First-principles data

crystal; space group; functional; G-modulus [GPa]; elastic modulus [GPa]
Cu-Ga-Al compound CuGaAl; R-3m; r²SCAN; 46; 120